{"compound": "TaMoCN", "space_group": "P3m1", "system": "P3m1 order with 19% unlike pairs", "method": "vdW-DF2", "remark": "doubtful: it includes the strain energy of another functional's geometry", "configurational energy relative to the ordered P3m1 structure containing 12% unlike pairs [meV/atom]": 6.511}